* europium gold silicide EuAu2Si2 (I4/mmm): r2SCAN average imaginary part of the interband relative permittivity (800–2500 nm) 33
* silver palladium iridium oxide Ag3Pd3IrO8 (C2/m): HSE06 calculated energy gap 0.8 eV
* CsRbZnI4 (P21/m): r²SCAN+rVV10 E_hull 0.0 meV atom⁻¹, cohesive energy (E_coh) 2.64 eV/atom, mass density 4.33 g/cm^3, SOC-corrected formation energy -1.321 eV/atom
* intermetallic Ba3Rh2Zn (P21/c): r2SCAN product of resistivity and electron mean free path along the least favourable axis 122 ×10⁻¹⁶ Ω m²
* intermetallic Y3Mg4Rh4 (Immm): r2SCAN nearest-neighbour Mg–Rh distance 2.63 Å, nearest-neighbour Y–Rh distance 2.85 Å
* La6Si2AsTe3 (C2/m): r²SCAN+rVV10 electronic DOS at the Fermi energy 0.24 per eV per atom
* intermetallic Ca2InSn (P21/m): r2SCAN volume-normalised absorption cross-section of a small spherical particle in water over 400–700 nm 15 μm²/μm³, volume-normalised absorption cross-section of a small spherical particle in water over 700–1350 nm 5.5 μm²/μm³
* intermetallic Ta5Mo (P2/m): r2SCAN reflectivity (450 nm) 50 %, reflectivity (550 nm) 49 %, reflectivity (633 nm) 50 %, reflectivity (650 nm) 51 %